DFT results

According to GFN1-xTB (tight binding), Pb₃CdSe₂Te₂ (R3̄m) has a lowest zone-centre optic mode frequency (negative when imaginary) of 43.28 cm^-1.
At the TM level, ordered Zr₀.₅Ti₀.₅GeO₄ (I4̄) (+2.4% (001) biaxial strain) shows a theoretical smallest valence-to-conduction band gap at the same k-point of 2.581 eV.
At the PET-MAD-S 1.6 (machine-learned potential) level, NaTiSe₄ (P2₁/c) (+2% (010) biaxial strain) shows an E_strain of 3.290 meV per atom and a mean in-plane stress σ_∥ (positive = tensile) of 1.065 GPa.
According to HSE06, RbMg₄Sb₃ (P4/mmm) (+1% strain applied along the [001] axis) has a theoretical smallest valence-to-conduction band gap at the same k-point of 1.699 eV, an orientationally averaged effective hole mass (harmonic average) of 0.543 m₀, an E_strain of 0.295 meV per atom and a tension-positive uniaxial stress of 0.298 GPa.
At the r2SCAN level, ScCr₄C₄ (I4/m) shows a formation enthalpy of -0.15 eV atom⁻¹.
At the SevenNet-0 (machine-learned potential) level, AgTlO₂ (R3̄m) shows a C44 of 4.66 GPa and a Poisson's ratio ν_H in the Hill approximation of 0.411.
According to HSE06, RhGe₄ (P3₁21) has a volume of 17.3 Å³ per atom.
According to WC, GdTe₂ (P4/nmm) (+2% strain applied along the [001] axis) (remark: doubtful) has a mean density of states in a window of roughly ±0.2 eV centred on E_F of 0.909 states/eV per atom.
At the r2SCAN+D3(BJ) level, C₁₄H₁₈Br₂N₂Pd (P1̄) (2 GPa) shows a maximum distance from C to its first-shell neighbors of 1.486 Å and a relative volume change of -10.82 %.
According to Stillinger-Weber (force field), Cd5ZnS2Te4 (P3m1) has an incompressibility of 49 GPa.
At the r2SCAN+rVV10 level, AlTaNi2 (P4/mmm) shows a formation enthalpy of -0.43 eV atom⁻¹.
At the HSE06 level, V₃Re₃Sb₂ (R32) shows a theoretical energy gap of 0.00 eV.
At the HISS level, W₄Ag (I4/m) shows a volume of 16.0 Å³ per atom.
At the PET-OMat-S (machine-learned potential) level, CaIrAu (Imma) shows an incompressibility of 114 GPa.
At the MACE-MPA-0 (machine-learned potential) level, MgTiF6 (Fm-3m) shows an incompressibility of 74 GPa.
According to PBEsol, Y2PbSi (Amm2) (on the lattice of Y2SiGe) has a v_t (polycrystal) of 2.785 km/s and a Debye temperature from elastic constants of 332.9 K.